{"compound": "Al3CuFe2", "space_group": "P4/mmm, no. 123", "method": "MACE-MPA-0 (machine-learned potential)", "lowest optical phonon at the zone centre (negative if imaginary) [cm⁻¹]": 132.6}
{"compound": "Be2HgS4Zn", "space_group": "Cm, no. 8", "system": "neutral lithium in an interstitial position, calculated in a cell of 32 atoms", "method": "HISS", "calculated widest gap near the Fermi level [eV]": 1.762, "calculated gap between filled and empty levels [eV]": 0.906, "net spin moment of the cell [μB]": 1, "largest spin moment on one atom [μB]": 0.205}
{"compound": "(001) B19 PtV surface", "system": "14.2 Å thick film", "method": "PBEsol", "density of states within about 0.2 eV of the Fermi level [states/eV per atom]": 1.149}
{"compound": "Hf6VBi2", "space_group": "P31m", "system": "Sn substituting for Bi, 1 in 6", "method": "r2SCAN", "lattice constant a [Å]": 7.785, "lattice constant c [Å]": 3.760, "mean distance from the doped site to its 9 nearest neighbours [Å]": 3.020, "change in volume per atom [%]": -0.429}
{"compound": "CdMgS6Zn4", "space_group": "R3m, no. 160", "system": "neutral antisite zinc on the cadmium sublattice, supercell size: 48 atoms, reference: pure elements", "method": "LDA", "remark": "doubtful: it includes the strain energy of another functional's geometry", "formation energy [eV]": -0.35}
{"compound": "C5Nb2Ta8", "space_group": "P-1, no. 2", "system": "hafnium substitutional on tantalum (site 1 of 4), 1 out of 16", "method": "HISS", "density of states within about 0.4 eV of the Fermi level [states/eV per atom]": 0.180}
{"compound": "(100) Ge2Ir2Sr surface", "space_group": "I4/mmm, no. 139", "system": "6.3 Å thick film", "method": "r2SCAN+SOC", "surface energy [J/m²]": 1.44}
{"compound": "CaCdCs2I6", "system": "(10-10) surface slab, approximately 7 Å thick", "method": "rev-vdW-DF2", "calculated band gap [eV]": 2.64}
{"compound": "1T-NbS2", "space_group": "P-3m1", "system": "Se substituting for S, 1 in 18", "method": "OFR2", "density of states within about 0.4 eV of the Fermi level [states/eV per atom]": 0.535}
{"compound": "(100) Ni5Pd2Pt2 surface", "space_group": "C2/m, no. 12", "system": "5.2 Å thick film", "method": "PBEsol", "work function [eV]": 4.84}
{"compound": "Sr2NbN3", "space_group": "C2/c", "system": "(001) surface, 18.7 Å film", "method": "r2SCAN", "calculated smallest direct gap [eV]": 2.254}
{"compound": "AuCa4Ga3", "space_group": "Pmm2, no. 25", "system": "platinum substitutional on gold, 1 out of 4", "method": "HSE06", "density of states within about 0.4 eV of the Fermi level [states/eV per atom]": 0.496}
{"compound": "MnS2Zr6", "space_group": "P31m, no. 157", "system": "neutral sulfur vacancy, calculated in a cell of 27 atoms", "method": "HSE06", "remark": "doubtful", "net spin moment of the cell [μB]": 6.435}
{"compound": "AlInSe3", "space_group": "Cmc2_1, no. 36", "system": "neutral antisite indium on the aluminum sublattice, supercell size: 30 atoms, reference: pure elements", "method": "r2SCAN+D3(BJ)", "formation energy [eV]": 0.86}
{"compound": "GeSi6Sn", "space_group": "Pmm2, no. 25", "system": "neutral silicon vacancy (site 3 of 6), calculated in a cell of 32 atoms", "method": "HSE06", "calculated gap between filled and empty levels [eV]": 0.000}
{"compound": "Ag3Pd12V", "space_group": "P4/mmm, no. 123", "system": "neutral antisite vanadium on the silver sublattice (site 1 of 2), calculated in a cell of 32 atoms", "method": "r2SCAN+D3(BJ)-ATM", "remark": "doubtful: the cells may be in different spin or electronic states, so their differences needn't come from the stated change", "density of states within about 0.4 eV of the Fermi level [states/eV per atom]": 0.980, "net spin moment of the cell [μB]": 4.131}
{"compound": "LiSrAs", "space_group": "Pnma", "system": "(010) surface, 11.2 Å film", "method": "LDA", "calculated band gap [eV]": 0.93}
{"compound": "Cs2CaCd2Te4", "space_group": "P-1", "system": "Sr substituting for Cs, 1 in 8", "method": "HSE06", "remark": "doubtful", "substitution energy [eV]": 0.86}
{"compound": "In2STe", "space_group": "Pmn2_1, no. 31", "system": "neutral antisite sulfur on the indium sublattice (next to 1 In, 1 S and 2 Te), supercell size: 32 atoms, reference: pure elements", "method": "WC", "remark": "doubtful: it includes the strain energy of another functional's geometry", "formation energy [eV]": 1.70}
{"compound": "RhScZn4", "space_group": "F-43m, no. 216", "system": "neutral rhodium vacancy, calculated in a cell of 24 atoms", "method": "r2SCAN", "mean outward shift of the defect site's first shell of neighbours [Å]": 0.011, "largest shift of a host atom [Å]": 0.037}
{"compound": "(100) ClLaSe surface", "space_group": "Pnma, no. 62", "system": "18.8 Å thick film", "method": "SevenNet-l3i5 (machine-learned potential)", "surface energy [J/m²]": 0.57}
{"compound": "MgMoN2", "space_group": "P6_3/mmc, no. 194", "method": "HSE06", "calculated smallest direct gap [eV]": 2.384}
{"compound": "(110) CoMnNi2Pt2 surface", "space_group": "P2/m, no. 10", "system": "13.7 Å thick film", "method": "r2SCAN+rVV10", "density of states within about 0.2 eV of the Fermi level [states/eV per atom]": 0.610, "spin polarisation near the Fermi level [%]": -40.40, "largest spin moment on one atom [μB]": 4.063}
{"compound": "Ag3In4Sn", "space_group": "P3m1, no. 156", "system": "lead substitutional on tin, 1 out of 4", "method": "r2SCAN+SOC", "remark": "doubtful: it includes the strain energy of another functional's geometry", "substitution energy [eV]": -0.11}